Computed values

## CrGaSe<sub>3</sub> [No. 9]
DFT (LDA) results
largest on-site spin moment: 3.315 Bohr magnetons

## 2H-YCuO<sub>2</sub> [No. 194], Re-on-Y substitution (ReY), 1 out of 8
DFT (PBEsol) results
remark: doubtful
largest on-site spin moment: 1.071 Bohr magnetons